Ag5F7 (P-1) was studied in r2SCAN shifted to the HSE06 gap, where its refractive index at 589 nm (at 34° from b) equals 0.80, its refractive index at 589 nm (nearly perpendicular to the ab plane) equals 1.20 and its refractive index at 589 nm (at 43° from a) equals 1.55.

Within r2SCAN+rVV10 shifted to the HSE06 gap, rhombohedral Li2CsP (R-3m) is found to have a refractive index at 589 nm (across c) of 2.57 and a refractive index at 589 nm (along c) of 2.91.